anatase titanium(IV) oxide, -1.5% [001] uniaxial strain; rev-vdW-DF2; E_strained − E_unstrained: 0.962 meV atom⁻¹; uniaxial normal stress (compression negative): -1.835 GPa
H3AlO3 (P212121), +2% biaxial strain in the (001) plane; MACE-MPA-0 (machine-learned potential); E_strained − E_unstrained: 4.064 meV atom⁻¹; average in-plane stress (σ_xx + σ_yy)/2 (tensile > 0): 4.471 GPa
YLaCl6 (P-6, hexagonal), +3% isotropic strain within the (0001) plane; PBEsol; E_strained − E_unstrained: 3.758 meV atom⁻¹; average in-plane stress (σ_xx + σ_yy)/2 (tensile > 0): 1.044 GPa
wurtzite indium monoantimonide, -1% isotropic strain within the (0001) plane; AM05; E_strained − E_unstrained: 2.009 meV atom⁻¹; average in-plane stress (σ_xx + σ_yy)/2 (tensile > 0): -0.924 GPa